r2SCAN+rVV10 run on Ca6BeTh6F30 (R-3) finished: net magnetic moment μ = 0.0 μB/atom
DFT-HSE06 run on SrPdF4 (I4/mcm) finished: theoretical bandgap energy = 3.6 eV
DFT-r2SCAN run on ordered AlAs0.0625P0.9375 (P2/m, no. 10) finished: net magnetic moment μ = 0.0 μB/atom
r2SCAN+rVV10 run on PbS (Cmcm, no. 63) finished: theoretical bandgap energy = 1.3 eV; vs expt.: PbS (cubic, Fm-3m): band gap = 0.41 eV (298 K)
r2SCAN+rVV10 run on K19BaO(CN2)8F3(40-1) surface (C2, no. 5) finished: surface energy γ = 0.3 J m-2
r2SCAN+rVV10 run on LiMgScTe3 (P6322) finished: volumetric mass density = 4.99 g cm⁻³, ΔE vs. competing phases = 43 meV atom⁻¹, crystal binding energy relative to isolated atoms = 3.76 eV per atom
r2SCANh run on NaCuU2V2O12 (P21) finished: cell volume per atom = 17 Å3/atom
DFT-r2SCAN run on ScTiN2 (R-3m, no. 166) finished: volumetric mass density = 4.88 g cm⁻³, ΔE vs. competing phases = -1 meV atom⁻¹, crystal binding energy relative to isolated atoms = 6.63 eV per atom
DFT-r2SCAN run on Cs5Rb10Cu15SbO4(AsO4)9 (Cm, no. 8) (remark: the magnetic order is undecided) finished: net magnetic moment μ = 0.0 μB/atom
DFT-HSE06 run on Ag5CuV2O8 (P1) finished: theoretical minimum direct band gap = 2.27 eV, theoretical E_gap with SO coupling = 1.88 eV
DFT-r2SCAN run on Ni5Ga3B2 (P4/mbm, no. 127) finished: E_form = -0.2 eV per atom
DFT-r2SCAN run on Sr15Cu(O2)16(20-1) surface (C2/m, no. 12) finished: surface energy γ = 0.4 J m-2
r2SCAN+U+rVV10 run on CuTcO4 (P-3, no. 147) finished: volumetric mass density = 3.73 g cm⁻³
r2SCAN+rVV10 run on Sr2C3 (C2/m, no. 12) finished: E_form = -0.2 eV per atom
DFT-r2SCAN run on La3V2O7 (C2/m, no. 12), neutral oxygen vacancy defect finished: change in net magnetic moment per vacancy = 0.00 μ_B
DFT-r2SCAN run on Ta2W9N18 (P-62m) finished: shear modulus G = 198 GPa, tensile modulus = 485 GPa
DFT-r2SCAN run on Ti11Si5 (I422, no. 97), neutral titanium vacancy defect finished: change in net magnetic moment per vacancy = 0.00 μ_B
DFT-r2SCAN run on Nb3Ni2Si (Fd-3m), (311) surface, no spin finished: surface energy γ = 2.6 J m-2
DFT-r2SCAN run on Ca4Re25 (I-43m, no. 217) finished: bulk modulus B = 280 GPa
DFT-r2SCAN run on BaPt4CdB2 (I-42m, no. 121) finished: E_form = -0.6 eV per atom
HSE06+D3 run on W5Mo4S30 (P3) finished: cell volume per atom = 21 Å3/atom
DFT-HSE06 run on K2NiSb2 (Cmcm, no. 63) finished: theoretical bandgap energy = 1.1 eV
DFT-r2SCAN run on BiScS3 (R3c, no. 161) finished: volumetric mass density = 4.84 g cm⁻³, ΔE vs. competing phases = 38 meV atom⁻¹, crystal binding energy relative to isolated atoms = 4.31 eV per atom
DFT-HSE06 run on K4HgMo3O12 (C2/c, no. 15) finished: theoretical minimum direct band gap = 4.52 eV